Computed values

According to PET-OMat-S (machine-learned potential), Zr₃RuFe₂ (#123) has an elastic stiffness constant C44 of 50.22 GPa, a ν_H of 0.313, an aggregate compressional wave velocity V_P of 5.526 km s⁻¹, a v_t (polycrystal) of 2.882 km s⁻¹ and an elastic-constant Debye temperature T_D of 377.2 K.